Calculated properties

CH2OH* dissociation to CHOH* + H* on the RhAl(110) surface exposing both Al and Rh; optB88-vdW//rev-vdW-DF2 (remark: not checked against measurements); energy change of the surface reaction, each species adsorbed on its own: 0.24 eV